| Crystal | Space group | System | Method | Remark | Result |
|---|---|---|---|---|---|
| monoclinic ZrTiTe4 (zirconium titanium telluride) | P2/m | - | DFT (LDA) | doubtful | density of states within about 0.2 eV of the Fermi energy 0.379 states/eV per atom |
| Sn2GeSi2 | R-3m | +0.8% biaxial strain in the (0001) plane | DFT-r2SCAN | - | density of states within about 0.2 eV of the Fermi energy 0.080 states/eV per atom; E(ε) − E(0) 1.286 meV atom⁻¹; average in-plane normal stress (+ tensile, − compressive) 1.048 GPa |
| MgAl5 | P-62m | on the lattice of MgGa5 | HISS | doubtful | density of states within about 0.2 eV of the Fermi energy 0.357 states/eV per atom |
| orthorhombic intermetallic SrAgIn | Imm2 | ε_biax = -0.75% in the (001) plane | MVS | - | density of states within about 0.2 eV of the Fermi energy 0.495 states/eV per atom |
| orthorhombic SrCaIr4Ge4 (strontium calcium iridium germanide) | Cmmm | ε_biax = +1.5% in the (001) plane | WC | - | density of states within about 0.2 eV of the Fermi energy 0.273 states/eV per atom |
| tetragonal Zr2AuAs4 (zirconium gold arsenide) | P-4m2 | using the Zr2CuAs4 cell parameters | DFT-r2SCAN | - | density of states within about 0.2 eV of the Fermi energy 0.228 states/eV per atom |
| Hf3CN | R3m | - | DFT (LDA) | - | density of states within about 0.2 eV of the Fermi energy 0.631 states/eV per atom |
| CaIrRuSn2 | I-4m2 | - | revTPSS | - | density of states within about 0.2 eV of the Fermi energy 0.551 states/eV per atom |